CsAs4N3O6 in P6/mmm, no. 191, +5.4% shear strain between [1-100] and [11-20] by PET-OMat-S (machine-learned potential) -> strain energy Es 5.569 meV/atom, shear stress 1.706 GPa
LuSeO3F in P-1, no. 2, -1.5% biaxial strain in the (001) plane by DFT-PBEsol (remark: doubtful) -> me* 1.85 m0
Mn3Fe7Co2Pd2 intermetallic in P4mm, no. 99 by SevenNet-l3i5 (machine-learned potential) -> C44 101.9 GPa, Hill-averaged Poisson ratio 0.360, polycrystalline longitudinal sound velocity 6.283 km s⁻¹, isotropic aggregate VS 2.941 km s⁻¹, Debye temperature (elastic) 432.4 K
FeCdIn5 intermetallic in Ama2, no. 40 by optPBE-vdW -> mean atomic volume 24.0 Å³ per atom